At the revTPSS level, CoFeB2 (space group Amm2) (remark: doubtful: it includes the strain energy of another functional's geometry) shows a heat of formation of -0.4 eV per atom.
At the DFT-PBEsol level, orthorhombic Mg₃STe₂ (space group Imm2, No. 44) shows a heat of formation of -1.0 eV per atom.
At the DFT-PBEsol level, HfPdZn4 (space group P6/mmm) shows a heat of formation of -0.3 eV per atom.
According to DFT-HSE06, orthorhombic Ta₂Zn₃O₈ (space group Cmce, No. 64) has a heat of formation of -2.2 eV per atom.
According to TM, orthorhombic PtNb (space group Pmma, No. 51) has a heat of formation of -0.6 eV per atom.
At the rev-vdW-DF2 level, Ba4SeS2Te (space group Pmmm) shows a heat of formation of -2.1 eV per atom.
According to r2SCAN+D3(BJ), rhombohedral Cu₂Pt₃ (space group R3̄m, No. 166) has a heat of formation of -0.1 eV per atom.
At the PET-OMAD-S (machine-learned potential) level, tetragonal SnSiAs₂ (space group I4̄2d, No. 122) shows a heat of formation of 0.1 eV per atom.
At the BEEF-vdW level, Ca3Pd6Sn2Pb (space group C2/m) (remark: doubtful: it includes the strain energy of another functional's geometry) shows a heat of formation of -0.6 eV per atom.
According to DFT-PBEsol, tetragonal AgZrHf (space group P4/nmm, No. 129) has a heat of formation of -0.1 eV per atom.
According to DFT-HSE06, BaCuP (space group P63/mmc) has a heat of formation of -0.9 eV per atom.
According to DFT-PBEsol, rhombohedral YInSc₂N₄ (space group R3m, No. 160) has a heat of formation of -1.4 eV per atom.
According to DFT-r2SCAN, tetragonal Cu₂Pt₅Pd (space group I4/mmm, No. 139) has a heat of formation of -0.1 eV per atom.
According to DFT-PBEsol, orthorhombic Zn₃SeTe₂ (space group Pmm2, No. 25) has a heat of formation of -0.5 eV per atom.
At the SCAN level, ZrVSi (space group P4/nmm) shows a heat of formation of -0.8 eV per atom.
At the SG4 level, rhombohedral VYN₂ (space group R3̄m, No. 166) shows a heat of formation of -1.3 eV per atom.
According to OFR2, orthorhombic Zn₂Pt₄ScYSr₂ (space group C222, No. 21) (remark: doubtful: it includes the strain energy of another functional's geometry) has a heat of formation of -0.9 eV per atom.
According to PET-OMat-S+D3(BJ) (machine-learned potential), ScSb3SeTe5 (space group Pm) has a heat of formation of -0.4 eV per atom.
According to DFT (LDA), trigonal Ca₂SrSe₃ (space group P3̄m1, No. 164) has a heat of formation of -2.2 eV per atom.
At the r2SCAN+SOC level, tetragonal WMo₅Nb₄Ta₂ (space group I4/mmm, No. 139) shows a heat of formation of -0.1 eV per atom.
According to MACE-MPA-0 (machine-learned potential), tetragonal CuAlO₂ (cuprous aluminate) (space group I4̄2d, No. 122) has a heat of formation of -2.0 eV per atom.
According to WC, rhombohedral InGa₄PBi₄ (space group R3m, No. 160) has a heat of formation of 0.1 eV per atom.
According to SevenNet-0 (machine-learned potential), monoclinic CuY₃O₆ (space group P2/m, No. 10) has a heat of formation of -2.8 eV per atom.
According to DFT-r2SCAN, hexagonal GaGe₅ (space group P6̄m2, No. 187) has a heat of formation of 0.5 eV per atom.
According to DFT-r2SCAN, MgLaAg2Ga2 (space group P-3m1) has a heat of formation of -0.4 eV per atom.
At the vdW-DF2 level, trigonal Sn₂YN₃ (space group P3̄m1, No. 164) shows a heat of formation of -0.1 eV per atom.
At the DFT-PBEsol level, tetragonal RuTi₂ (space group I4/mmm, No. 139) shows a heat of formation of -0.5 eV per atom.
According to optB88-vdW, orthorhombic Rb₄CsI₄Cl (space group Immm, No. 71) (remark: doubtful: it includes the strain energy of another functional's geometry) has a heat of formation of -1.9 eV per atom.
At the DFT-PBEsol level, Cd4SSe3 (space group P-4m2) shows a heat of formation of -0.6 eV per atom.
According to PET-OMAD-S (machine-learned potential), tetragonal Ga₄P₂AsSb (space group I4̄, No. 82) has a heat of formation of -0.3 eV per atom.
According to r2SCAN+D4, Se2F (space group C2/m) (remark: doubtful: it includes the strain energy of another functional's geometry) has a heat of formation of -0.6 eV per atom.
At the PET-OMAD-S (machine-learned potential) level, orthorhombic AuTiB (space group Cmcm, No. 63) shows a heat of formation of -0.7 eV per atom.